Simulation summary

[r2SCAN+U, with Eu²⁺ and U = 5 eV] EuF2 [No. 189]: bottom of the unoccupied 4f states (r2SCAN+U) = 15.2 eV, position of the highest occupied 4f level (r2SCAN+U) = 4.8 eV
[r2SCAN+rVV10] CrO3 [No. 2]: E_f = -1.57 eV/atom; vs measured: CrO3 (Ama2): formation enthalpy = -585.8 kJ/mol (298 K)
[GW (G₀W₀@r2SCAN)] BeLiO4P [No. 33]: theoretical E_gap = 10.30 eV
[r2SCAN] BaFe2N4Sr2 [No. 71]: crystallographic density Dx = 4.73 g/cc, cohesive energy = 4.45 eV/atom